formula & symmetry & case & functional & remark & result \\
\hline
reidite (ZrSiO4) & I41/a & - & DFT-PBEsol & doubtful & conduction-band effective mass 3.42 m_e \\
SrZrPd4Ga4 & P4mm & -3% biaxial strain in the (001) plane & DFT-PBEsol & - & electronic DOS in a window of about ±0.2 eV centered on the Fermi energy 0.572 states/eV per atom \\